compound & space group & method & G [GPa] & elastic modulus (E) [GPa] \\
\hline
Au1 C1 Ta2 & P6$_{3}$/mmc, No. 194 & DFT-PBEsol & 96 & 253 \\
Zr8O15 & P1 & DFT-r2SCAN & 83 & 207 \\